Simulation summary

DFT-PBE predicts that PtHgO3 (Cmcm) (at 4 GPa) has a cell volume per atom of 12.2 Å³/atom.
DFT-PBE predicts that AlSc3N4 (I4/mmm) has a cell volume per atom of 10.8 Å³/atom.
PBE+D3 predicts that SnZnO2 (P4mm) (at 2 GPa) has a cell volume per atom of 16.1 Å³/atom.
DFT-PBEsol gives AlGaO3 (R-3) (-3% biaxial strain in the (0001) plane) a cell volume per atom of 8.8 Å³/atom.